DFT results

MgCdZn8O10 (No. 65) by r²SCAN → alloy formation enthalpy from the I4/mmm parent compounds MgZn4O5 and CdZn4O5 11.77 meV per atom